DFT results

r2SCAN+D3(BJ) run on SbTeCl [C2/m] finished: volume = 31.0 Å³/atom